Simulation summary

bilayer of GaSe-type GaInS2 (S-In-Ga-S from the bottom) on SnSe2 in AbC CbbC stacking, sites labeled bottom to top, uppercase for anions and lowercase for cations, strained to the same lattice parameter
functional: r2SCAN+rVV10
remark: not checked against measurements
energy relative to AbC AccA stacking: 71.17 meV per unit cell
interlayer distance between facing atomic planes: 3.789 angstrom
Δφ (electrostatic potential in vacuum, above minus below): 343.8 mV

bilayer of GaSe-type Ga2SSe (Se-Ga-Ga-S from the bottom) on SnS2 with its upper layer shifted 5/6 of the cell's long diagonal from AbC CbbC stacking, notation read upward, anions as capital letters, coherently strained to a shared lattice, AbC-AccA at 1/3
functional: r2SCAN+rVV10
remark: not checked against measurements
energy relative to AbC AccA stacking: 45.06 meV per unit cell
interlayer distance between facing atomic planes: 3.582 angstrom
Δφ (electrostatic potential in vacuum, above minus below): -200.6 mV